First-principles data

Cd replacing Ag (site 2 of 2) in MgAg6Bi in P-6m2 (1 in 18) was studied in DFT-r2SCAN, where its density of states within about 0.4 eV of the Fermi level equals 0.316 states/eV per atom.
Within mBEEF, ordered W1.5Mo0.5C in P2/m is found to have a density of states within about 0.4 eV of the Fermi level of 0.501 states/eV per atom.
Within DFT-r2SCAN, a neutral Mo vacancy in TaNb2Mo2Si10 in Fmmm (45-atom cell) is found to have a density of states within about 0.4 eV of the Fermi level of 0.339 states/eV per atom.
Cr replacing Ni in VNi3Se4 in P-43m (1 in 12) was studied in BEEF-vdW, where its density of states within about 0.4 eV of the Fermi level equals 0.786 states/eV per atom, its spin polarisation near the Fermi level equals -4.75 %, its net spin moment of the cell equals 0.680 μB and its largest spin moment on one atom equals 1.776 μB.
Neutral N at an interstitial site in YPt2Al3 in P-3m1 (54-atom cell) was studied in DFT-r2SCAN, where its density of states within about 0.4 eV of the Fermi level equals 0.328 states/eV per atom.
Within vdW-DF3-opt2, Ru replacing Mo in gamma-MoC (1 in 18) is found to have a density of states within about 0.4 eV of the Fermi level of 0.215 states/eV per atom.
K replacing Ba (7-fold site) in Ba3Zn3Ga in P-1 (1 in 12) was studied in DFT-HSE06 (remark: doubtful: it relaxed to a cell whose proportions differ from the given one's by over 8%), where its density of states within about 0.4 eV of the Fermi level equals 0.667 states/eV per atom.
Within HSE12, Bi replacing Si in Mn3Fe2Si3 in P63/mcm (16.7% Bi) is found to have a density of states within about 0.4 eV of the Fermi level of 0.285 states/eV per atom, a spin polarisation near the Fermi level of -7.18 %, a net spin moment of the cell of 33.91 μB and a largest spin moment on one atom of 4.187 μB.